First-principles data

We ran r2SCAN-D4//ωB97X-D3(BJ) on the gas-phase dissociation W(CO)4(NH3) → W(CO)4 + NH3 (remark: not checked against measurements) and found that its bond dissociation energy at 0 K is 1.55 eV.